Calculated properties

r2SCAN predicts that BaAl2P2 (P21/c) has an ω_max of 416 1/cm, a first moment of the normalized phonon density of states of 228 1/cm, a Θ_D from the first moment of the phonon DOS of 437 K, a widest phononic band gap of 0 1/cm, a phonon zero-point energy E_ZP of 42.4 meV atom⁻¹ and a specific isochoric heat capacity c_v at T = 298 K of 0.437 J/(g K).